Computed values

| formula | method | remark | result |
|---|---|---|---|
| amorphous Zn48Mg30In12Ga10 oxide | r2SCAN+rVV10 | a learned potential made the glass | harmonic vibrational heat capacity per unit mass at 100 K 0.227 J g⁻¹ K⁻¹; harmonic vibrational heat capacity per unit mass at 150 K 0.338 J g⁻¹ K⁻¹; harmonic vibrational heat capacity per unit mass at 200 K 0.424 J g⁻¹ K⁻¹; harmonic vibrational heat capacity per unit mass at 250 K 0.487 J g⁻¹ K⁻¹; harmonic vibrational heat capacity per unit mass at 300 K 0.532 J g⁻¹ K⁻¹; harmonic vibrational heat capacity per unit mass at 400 K 0.587 J g⁻¹ K⁻¹ |
| amorphous B$_{21}$Si$_{16.5}$O$_{58.8}$N$_{3.8}$ | r2SCAN+rVV10 | a learned potential made the glass | Cahill-Pohl minimum thermal conductivity at 300 K 0.96 W/(m K); high-temperature amorphous limit of thermal conductivity (Cahill–Pohl) 1.1 W/(m K); longitudinal speed of sound 5.01 km s⁻¹; transverse sound velocity v$_t$ 2.90 km s⁻¹ |
| amorphous Zn66In29Si5 oxide | r2SCAN+rVV10 | a learned potential made the glass | ion-clamped dielectric constant 4.28; static dielectric constant (electronic + ionic) 14.0 |
| amorphous Si$_{17.9}$Al$_{14.3}$Ge$_{3.6}$O$_{64.3}$ | r2SCAN+rVV10 | a learned potential made the glass | harmonic vibrational heat capacity per unit mass at 500 K 0.924 J g⁻¹ K⁻¹; harmonic vibrational heat capacity per unit mass at 600 K 0.980 J g⁻¹ K⁻¹ |